First-principles data

Sr2AuSb (Fm-3m), (110) facet, film 5.5 angstroms in thickness
functional: HSE
surface energy σ: 0.5 J/m²

BaCuAg2In (I4mm)
functional: r²SCAN
cell volume per atom: 24 A^3/atom

hexagonal Ni3Sn, Li substitutional on Ni (Li_{Ni}), on 1 of 18 sublattice sites
functional: vdW-DF3-opt2
DOS near E_F (about ±0.4 eV): 0.752 states/eV per atom

TaIr (Pmma), W substitutional on Ta (W_{Ta}) (site 1 of 2), on 1 of 12 sublattice sites
functional: r²SCAN
substitutional energy: 0.7 eV

RuAgSn4 (Fmmm), Bi substitutional on Sn (Bi_{Sn}), on 1 of 16 sublattice sites
functional: r2SCAN+SOC
DOS near E_F (about ±0.4 eV): 0.337 states/eV per atom

MnFe2Ni3 (P4/mmm), Au substitutional on Ni (Au_{Ni}) (site 4 of 4), x_Au = 16.7%
functional: GGA-PBEsol
DOS near E_F (about ±0.4 eV): 0.892 states/eV per atom
spin polarisation of the electronic states near the Fermi level: -37.24 %
total spin moment per cell: 20.86 μB
maximum atom-resolved spin moment: 3.240 μB

In5GaSe6 (P3m1), neutral vacancy on the In sublattice (V_{In}) (site 2 of 5), 36 atoms per supercell
functional: r2SCAN+D3(BJ)
mean outward NN displacement Δr around the defect: -0.773 Å
largest displacement magnitude among host-lattice atoms: 1.367 Å

SrLa2InN (P2/m), Ge substitutional on In (Ge_{In}), on 1 of 6 sublattice sites
functional: HSE
substitutional energy: -0.3 eV

TiCoSi (P2_1/m), (010) facet, film 5.5 angstroms in thickness
functional: PET-OMat-S (machine-learned potential)
surface energy σ: 2.5 J/m²

MnPtSe4 (P2/m)
functional: r2SCAN+rVV10
cell length a: 5.497 Å
cell length b: 3.673 Å
unit-cell edge length c: 6.312 Å
calculated density: 7.375 g cm⁻³
average distance from each atom to its closest neighbor: 2.509 Å
conventional unit-cell parameter β: 90.36 degrees

AgAuCuSn, thin (010)-oriented layer, thickness t ≈ 9 Å (ordered-cell indices), Ni substitution at the outermost Ag sites
functional: HSE
DOS near E_F (about ±0.2 eV): 0.291 states/eV per atom

In2GaAl4P7 (Imm2), neutral vacancy on the In sublattice (V_{In}), 28 atoms per supercell
functional: PBEsol+SOC
maximum atom-resolved spin moment: 0.264 μB
largest orbital moment magnitude on any atom: 0.001 μB